Computed values

Q: What does r²SCAN give for a sheet of MoTe2?
A: The E$_{form}$ is -0.28 eV/atom.

Q: What does r²SCAN give for HfTi3CrN4 (Cm)?
A: The E$_{form}$ is -1.58 eV/atom.

Q: What does GGA-PBEsol give for Ru3Rh2Co5 (P3m1) (remark: doubtful)?
A: The E$_{form}$ is 0.11 eV/atom.

Q: What does GGA-PBEsol give for NaClF$_{2}$ (R$\bar{3}$m, rhombohedral)?
A: The E$_{form}$ is -1.65 eV/atom.

Q: What does PET-OMat-S+D3(BJ) (machine-learned potential) give for GaSi$_{2}$P (I$\bar{4}$2d, tetragonal)?
A: The E$_{form}$ is -0.03 eV/atom.

Task: estimate the rVV10 result for InPbClI$_{2}$ (Cmcm, orthorhombic).
Answer: E$_{form}$ -1.02 eV/atom

Task: estimate the r2SCAN+D3(BJ) result for a sheet of HfPtSe$_{3}$Te (Cm, monoclinic) (1 layer).
Answer: E$_{form}$ -0.74 eV/atom

Task: estimate the r²SCAN result for Ti$_{2}$ZnAl (P4/mmm, tetragonal).
Answer: E$_{form}$ -0.34 eV/atom